rhombohedral zinc silicate (Zn$_2$SiO$_4$) (R$\bar{3}$) was studied in DFT (r2SCAN), where its principal EFG component V$_{zz}$ at the Si site equals 0.54 ×10²¹ V/m² and its Si quadrupolar asymmetry parameter η$_Q$ equals 0.93. orthorhombic ZnRuNiGe (Pmmm) was studied in DFT (r2SCAN), where its principal EFG component V$_{zz}$ at the Ni site equals -3.16 ×10²¹ V/m², its Ni quadrupolar asymmetry parameter η$_Q$ equals 0.39, its unsigned quadrupole coupling constant (QCC) of Ni equals 12.4 MHz, its highest zero-field quadrupole resonance frequency of the Ni nuclei equals 6.35 MHz, its principal EFG component V$_{zz}$ at the Ru site equals -5.23 ×10²¹ V/m² and its Ru quadrupolar asymmetry parameter η$_Q$ equals 0.50. C8H5NiS5 (P21) was studied in r2SCAN+rVV10, where its principal EFG component V$_{zz}$ at the Ni site equals -12.8 ×10²¹ V/m², its Ni quadrupolar asymmetry parameter η$_Q$ equals 0.81, its unsigned quadrupole coupling constant (QCC) of Ni equals 50.1 MHz and its highest zero-field quadrupole resonance frequency of the Ni nuclei equals 27.7 MHz. LaPd (Pnma) was studied in DFT (r2SCAN), where its principal EFG component V$_{zz}$ at the La site equals 8.24 ×10²¹ V/m², its La quadrupolar asymmetry parameter η$_Q$ equals 0.25, its unsigned quadrupole coupling constant (QCC) of La equals 41.0 MHz, its highest zero-field quadrupole resonance frequency of the La nuclei equals 8.74 MHz, its principal EFG component V$_{zz}$ at the Pd site equals -6.14 ×10²¹ V/m² and its Pd quadrupolar asymmetry parameter η$_Q$ equals 0.53. trigonal VTiGeC (P$\bar{3}$m1) was studied in DFT (r2SCAN), where its principal EFG component V$_{zz}$ at the Ti site equals 1.56 ×10²¹ V/m², its Ti quadrupolar asymmetry parameter η$_Q$ equals 0.00, its unsigned quadrupole coupling constant (QCC) of Ti equals 9.31 MHz, its highest zero-field quadrupole resonance frequency of the Ti nuclei equals 1.99 MHz, its principal EFG component V$_{zz}$ at the V site equals -0.60 ×10²¹ V/m² and its V quadrupolar asymmetry parameter η$_Q$ equals 0.00. AgCrSe2 (R3m) was studied in DFT (r2SCAN), where its principal EFG component V$_{zz}$ at the Ag site equals -3.85 ×10²¹ V/m², its Ag quadrupolar asymmetry parameter η$_Q$ equals 0.00, its principal EFG component V$_{zz}$ at the Cr site equals 0.91 ×10²¹ V/m², its Cr quadrupolar asymmetry parameter η$_Q$ equals 0.00, its unsigned quadrupole coupling constant (QCC) of Cr equals 3.30 MHz and its highest zero-field quadrupole resonance frequency of the Cr nuclei equals 1.65 MHz. Cs(O2)4 (C2/m) was studied in DFT (r2SCAN), where its principal EFG component V$_{zz}$ at the Cs site equals 3.35 ×10²¹ V/m², its Cs quadrupolar asymmetry parameter η$_Q$ equals 0.33, its unsigned quadrupole coupling constant (QCC) of Cs equals 0.278 MHz and its highest zero-field quadrupole resonance frequency of the Cs nuclei equals 0.059 MHz. Within r2SCAN+rVV10, KHC5O4S2 (P21/c) is found to have a principal EFG component V$_{zz}$ at the K site of 1.99 ×10²¹ V/m², a K quadrupolar asymmetry parameter η$_Q$ of 0.06, an unsigned quadrupole coupling constant (QCC) of K of 2.89 MHz, a highest zero-field quadrupole resonance frequency of the K nuclei of 1.45 MHz, a principal EFG component V$_{zz}$ at the H site of 0.90 ×10²¹ V/m² and a H quadrupolar asymmetry parameter η$_Q$ of 0.47. hexagonal AlTa$_2$HfC$_2$ (P6$_3$/mmc) was studied in DFT (r2SCAN), where its principal EFG component V$_{zz}$ at the Hf site equals 1.90 ×10²¹ V/m², its Hf quadrupolar asymmetry parameter η$_Q$ equals 0.00, its unsigned quadrupole coupling constant (QCC) of Hf equals 155 MHz, its highest zero-field quadrupole resonance frequency of the Hf nuclei equals 33.3 MHz, its principal EFG component V$_{zz}$ at the Ta site equals 9.87 ×10²¹ V/m² and its Ta quadrupolar asymmetry parameter η$_Q$ equals 0.00. Within r2SCAN+U+rVV10, trigonal Cr$_2$NaCs$_3$Br$_9$ (P$\bar{3}$m1) is found to have a principal EFG component V$_{zz}$ at the Na site of -0.37 ×10²¹ V/m², a Na quadrupolar asymmetry parameter η$_Q$ of 0.14, an unsigned quadrupole coupling constant (QCC) of Na of 0.927 MHz, a highest zero-field quadrupole resonance frequency of the Na nuclei of 0.465 MHz, a principal EFG component V$_{zz}$ at the Cr site of -5.38 ×10²¹ V/m² and a Cr quadrupolar asymmetry parameter η$_Q$ of 0.02. hexagonal In$_3$Sc$_5$La (P$\bar{6}$2m) was studied in DFT (r2SCAN), where its principal EFG component V$_{zz}$ at the La site equals 13.5 ×10²¹ V/m², its La quadrupolar asymmetry parameter η$_Q$ equals 0.00, its unsigned quadrupole coupling constant (QCC) of La equals 67.2 MHz and its highest zero-field quadrupole resonance frequency of the La nuclei equals 14.4 MHz. YPd4Sn6 (I-42m) was studied in DFT (r2SCAN), where its principal EFG component V$_{zz}$ at the Y site equals 3.23 ×10²¹ V/m², its Y quadrupolar asymmetry parameter η$_Q$ equals 0.01, its principal EFG component V$_{zz}$ at the Pd site equals 1.36 ×10²¹ V/m², its Pd quadrupolar asymmetry parameter η$_Q$ equals 0.28, its unsigned quadrupole coupling constant (QCC) of Pd equals 21.8 MHz and its highest zero-field quadrupole resonance frequency of the Pd nuclei equals 6.43 MHz. Y2NiPt3Si4 (P-4m2) was studied in DFT (r2SCAN), where its principal EFG component V$_{zz}$ at the Y site equals 3.31 ×10²¹ V/m², its Y quadrupolar asymmetry parameter η$_Q$ equals 0.16, its principal EFG component V$_{zz}$ at the Ni site equals 0.11 ×10²¹ V/m², its Ni quadrupolar asymmetry parameter η$_Q$ equals 0.00, its unsigned quadrupole coupling constant (QCC) of Ni equals 0.427 MHz and its highest zero-field quadrupole resonance frequency of the Ni nuclei equals 0.213 MHz. CsYGeS3 (P21/m) was studied in r2SCAN+rVV10, where its principal EFG component V$_{zz}$ at the Cs site equals -8.88 ×10²¹ V/m², its Cs quadrupolar asymmetry parameter η$_Q$ equals 0.64, its unsigned quadrupole coupling constant (QCC) of Cs equals 0.736 MHz, its highest zero-field quadrupole resonance frequency of the Cs nuclei equals 0.151 MHz, its principal EFG component V$_{zz}$ at the Y site equals 1.81 ×10²¹ V/m² and its Y quadrupolar asymmetry parameter η$_Q$ equals 0.53. YPdPt4 (P-6m2) was studied in DFT (r2SCAN), where its principal EFG component V$_{zz}$ at the Y site equals 9.13 ×10²¹ V/m², its Y quadrupolar asymmetry parameter η$_Q$ equals 0.00, its principal EFG component V$_{zz}$ at the Pd site equals -5.34 ×10²¹ V/m², its Pd quadrupolar asymmetry parameter η$_Q$ equals 0.00, its unsigned quadrupole coupling constant (QCC) of Pd equals 85.1 MHz and its highest zero-field quadrupole resonance frequency of the Pd nuclei equals 25.5 MHz. Within r2SCAN+rVV10, monoclinic RhSr$_3$Sb$_3$ (C2/m) is found to have a principal EFG component V$_{zz}$ at the Rh site of 3.03 ×10²¹ V/m² and a Rh quadrupolar asymmetry parameter η$_Q$ of 0.62.